DFT results

At the ωB97M-V/SMD//B3LYP-D4 level, TS4 of Si-N bond breaking in SiF3-N(SiH3)2 (SiN_x cluster model) by the HF2⁻ anion in water (4 further explicit waters, etchant at 1 mol/L, associative path; at this point: Si-N breaks) shows a charge of the central Si in Knizia's intrinsic atomic orbital scheme of 2.09 e and an intrinsic atomic orbital (IAO) charge of the departing nitrogen of -1.17 e. At the ωB97M-V/SMD//B3LYP-D4 level, the second intermediate in the aqueous cleavage of the Si-Si bond of Si(OH)F-Si on an edge of a ten-atom cage cut from silicon and capped with H, as on a (100) face (a cluster model of silicon) by HF with H3O⁺ (3 further explicit waters, etchant at 1 mol/L, its parts already together, associative path; at this point: with the bond broken and a new group on the center) shows a charge of the central Si in Knizia's intrinsic atomic orbital scheme of 1.65 e and an intrinsic atomic orbital (IAO) charge of the departing silicon of -0.35 e. According to ωB97M-V/SMD//B3LYP-D4, the third transition state for cleavage of the Si–Ge bond in the SiGe cluster model Si(GeH3)2(OH)-GeH3 by NH2O⁻ in aqueous solution (3 further explicit waters, etchant at 1 mol/L, associative path; at this point: H transfer) has a charge of the central Si in Knizia's intrinsic atomic orbital scheme of 1.10 e and an intrinsic atomic orbital (IAO) charge of the departing germanium of -0.13 e.